{"compound": "gurimite (V2Ba3O8)", "method": "Boltzmann equation in r2SCAN+rVV10", "fractional contribution of intermode tunnelling to κph at T = 300 K from the phonon Boltzmann equation in r2SCAN [%]": 27.56, "r2SCAN Boltzmann-transport lattice thermal conductivity anisotropy (highest/lowest direction) at 300 K": 1.07, "smallest principal value of the lattice thermal conductivity tensor at 300 K from r²SCAN with van der Waals interactions [W m⁻¹ K⁻¹]": 1.15, "mean ratio of phonon line width to phonon frequency at 300 K (DFT-BTE, r2SCAN) [%]": 6.24, "orientation-averaged phonon thermal conductivity at 300 K from r²SCAN Boltzmann transport calculations [W m⁻¹ K⁻¹]": 1.18}
{"compound": "MgCsSbTe3 (021)", "space_group": "No. 36", "method": "r2SCAN+rVV10", "remark": "perhaps lowered by a distortion", "surface energy per unit area [J/m^2]": 0.28}
{"compound": "BeZn3S4", "space_group": "No. 121", "method": "HSE06+D3", "V/N [Å³/atom]": 17.7}
{"compound": "PtMgPr", "space_group": "No. 189", "method": "DFT-r2SCAN", "density ρ [g/cm3]": 8.70, "formation energy with respect to competing phases [meV/atom]": -45, "total DOS at the Fermi energy [per eV per atom]": 0.78}
{"compound": "CdEr4S7", "space_group": "No. 8", "method": "BSE on r2SCAN", "S K-edge XLD [Mb]": 0.15, "BSE core-exciton binding energy of the first S K-edge peak [eV]": -2.9}
{"compound": "CoMn", "space_group": "No. 221", "method": "r2SCAN+DMFT at 600 K with a fixed double counting, paramagnetic, with an assumed rate for phonons", "thermopower S (DMFT, PM phase, 600 K) [μV K⁻¹]": 19}
{"compound": "SrZr5O11", "space_group": "P21/c", "method": "r2SCANh", "ε_inf": 3.80, "lowest zone-centre optical mode frequency [1/cm]": 48, "maximum zone-center phonon frequency with LO-TO splitting [1/cm]": 825}
{"compound": "ThFe2Al10", "space_group": "Cmcm", "method": "DFT-r2SCAN", "density ρ [g/cm3]": 4.99, "formation energy with respect to competing phases [meV/atom]": -16, "atomisation energy per atom [eV/atom]": 4.23, "total DOS at the Fermi energy [per eV per atom]": 0.21}
{"compound": "cubic antiperovskite CuNi3N", "method": "DFT-r2SCAN", "V/N [Å³/atom]": 10.1}
{"compound": "BaTe2O6", "space_group": "No. 63", "method": "r2SCANh", "ε_inf": 3.95, "lowest zone-centre optical mode frequency [1/cm]": 45, "maximum zone-center phonon frequency with LO-TO splitting [1/cm]": 831}
{"compound": "LaCo2B2", "space_group": "I4/mmm", "method": "r2SCAN, from the optical spectrum", "ωp,intra [eV]": 3.83}
{"compound": "B19 WIr", "space_group": "Pmma", "method": "DFT-r2SCAN", "Fermi velocity (RMS average) [10⁵ m/s]": 6.46, "plasma frequency along the a axis [eV]": 6.46, "plasma frequency ωp along b [eV]": 7.01, "ħω_p,c [eV]": 6.26}
{"compound": "AlInS3", "space_group": "No. 169", "method": "r2SCAN+rVV10", "calculated band gap [eV]": 2.86}
{"compound": "ilmenite-type SnMgO3", "system": "wavelength: 213, thickness: 1200, diameter: 40, bias: 3, gap: G0W0, bands: semilocal", "method": "G0W0 from r2SCAN, with r2SCAN's spin-orbit correction", "calculated band gap energy Eg of the photodiode material [eV]": 5.33}
{"compound": "GaZn2AgSe4", "space_group": "No. 121", "method": "DFT-r2SCAN", "maximum directional lattice thermal conductivity at 300 K from the Boltzmann transport equation with r2SCAN [W m⁻¹ K⁻¹]": 3.14, "r2SCAN gain in phonon thermal conductivity at 300 K with all elements monoisotopic [%]": 1.14}
{"compound": "Al4RhSr", "space_group": "No. 51", "method": "DFT-r2SCAN", "Fermi velocity (RMS average) [10⁵ m/s]": 6.48, "plasma frequency along the a axis [eV]": 4.02, "plasma frequency ωp along b [eV]": 4.54, "ħω_p,c [eV]": 3.24}